Pd2GeSi [Pmn21]; PET-OMAD-S (machine-learned potential); minimum optical phonon frequency ω_min at the Γ point (imaginary modes negative) 94.60 cm-1
La2SSe2 [P-6m2]; PET-MAD-S 1.6 (machine-learned potential); minimum optical phonon frequency ω_min at the Γ point (imaginary modes negative) -67.00 cm-1
In2 N1 P1 Sr4 [No. 38]; DFT (PBE); minimum optical phonon frequency ω_min at the Γ point (imaginary modes negative) 38.49 cm-1
Cl2 Mg1 Na4 Te2 [No. 139]; PET-OMat-S+D3(BJ) (machine-learned potential); minimum optical phonon frequency ω_min at the Γ point (imaginary modes negative) 56.66 cm-1
Mo1 Si4 W1 [No. 74]; SevenNet-0 (machine-learned potential); minimum optical phonon frequency ω_min at the Γ point (imaginary modes negative) 79.29 cm-1
In6 S1 Se3 Te2 [No. 8]; MACE-MPA-0+D3(BJ) (machine-learned potential); minimum optical phonon frequency ω_min at the Γ point (imaginary modes negative) 37.26 cm-1
Be3 S2 Te2 Zn1 [No. 160]; DFT (PBE); minimum optical phonon frequency ω_min at the Γ point (imaginary modes negative) 56.93 cm-1
Ga2 In2 S3 Te1 [No. 8]; PET-OMAD-S+D3(BJ) (machine-learned potential); minimum optical phonon frequency ω_min at the Γ point (imaginary modes negative) 35.12 cm-1
Al1 Cu2 Ni1 [No. 166]; MACE-MPA-0 (machine-learned potential); minimum optical phonon frequency ω_min at the Γ point (imaginary modes negative) 92.47 cm-1
C2 Ge1 Si2 Sn1 [No. 156]; PET-MAD-S 1.6 (machine-learned potential); minimum optical phonon frequency ω_min at the Γ point (imaginary modes negative) 103.2 cm-1
Co1 Cu2 [No. 12]; EAM (force field); minimum optical phonon frequency ω_min at the Γ point (imaginary modes negative) 114.7 cm-1
CdSiS3 [P3m1]; PBE+D3(BJ); minimum optical phonon frequency ω_min at the Γ point (imaginary modes negative) 31.02 cm-1
Al1 O4 Sc1 Zn1 [No. 160]; rigid-ion Morse (force field); minimum optical phonon frequency ω_min at the Γ point (imaginary modes negative) 129.8 cm-1
S3 Se5 Sn4 [No. 8]; MACE-MPA-0+D3(BJ) (machine-learned potential); minimum optical phonon frequency ω_min at the Γ point (imaginary modes negative) 54.38 cm-1
C1 Cr1 N3 Ti3 [No. 8]; PET-OMat-S (machine-learned potential); minimum optical phonon frequency ω_min at the Γ point (imaginary modes negative) 146.0 cm-1
S1 Se3 Te1 Zn5 [No. 44]; DFT (PBEsol); minimum optical phonon frequency ω_min at the Γ point (imaginary modes negative) 45.09 cm-1
C2 Cr2 Ti1 W1 [No. 99]; DFT (PBEsol); minimum optical phonon frequency ω_min at the Γ point (imaginary modes negative) 144.6 cm-1
Al2 N1 P1 [No. 156]; DFT (PBE); minimum optical phonon frequency ω_min at the Γ point (imaginary modes negative) 146.6 cm-1
MoReS4 [Pm]; PBE+D3(BJ); minimum optical phonon frequency ω_min at the Γ point (imaginary modes negative) 133.1 cm-1
Cd1 Mg5 [No. 12]; PET-OMAD-S (machine-learned potential); minimum optical phonon frequency ω_min at the Γ point (imaginary modes negative) 49.34 cm-1
C3 Hf1 Nb1 Ta1 [No. 156]; MACE-MPA-0 (machine-learned potential); minimum optical phonon frequency ω_min at the Γ point (imaginary modes negative) 104.7 cm-1
Ge1 Mo1 O6 Sr1 [No. 149]; DFT (PBE) (remark: doubtful); minimum optical phonon frequency ω_min at the Γ point (imaginary modes negative) -43.60 cm-1
Mo1 S1 Se3 W1 [No. 31]; PBE+D3(BJ); minimum optical phonon frequency ω_min at the Γ point (imaginary modes negative) 28.27 cm-1
Ir1 O4 W1 [No. 65]; PET-MAD-S 1.6 (machine-learned potential); minimum optical phonon frequency ω_min at the Γ point (imaginary modes negative) 104.4 cm-1
In2 P1 Sb1 [No. 156]; MACE-MPA-0 (machine-learned potential); minimum optical phonon frequency ω_min at the Γ point (imaginary modes negative) 45.98 cm-1
Al1 Nb1 Ru2 [No. 123]; PET-MAD-S 1.6 (machine-learned potential); minimum optical phonon frequency ω_min at the Γ point (imaginary modes negative) 145.4 cm-1
O3 Sn1 Zn1 [No. 12]; SevenNet-l3i5 (machine-learned potential); minimum optical phonon frequency ω_min at the Γ point (imaginary modes negative) 78.01 cm-1
AgInGe2O6 [R-3]; DFT (PBEsol); minimum optical phonon frequency ω_min at the Γ point (imaginary modes negative) 22.49 cm-1
CoNiCu [I4mm]; PET-OMat-S (machine-learned potential); minimum optical phonon frequency ω_min at the Γ point (imaginary modes negative) 157.8 cm-1
Ga4 In1 P5 [No. 160]; DFT (PBEsol); minimum optical phonon frequency ω_min at the Γ point (imaginary modes negative) 45.47 cm-1
Ag1 Cu2 Pt1 [No. 25]; DFT (PBEsol); minimum optical phonon frequency ω_min at the Γ point (imaginary modes negative) 94.07 cm-1
N4 Nb3 Ta1 [No. 44]; DFT (PBEsol); minimum optical phonon frequency ω_min at the Γ point (imaginary modes negative) 155.0 cm-1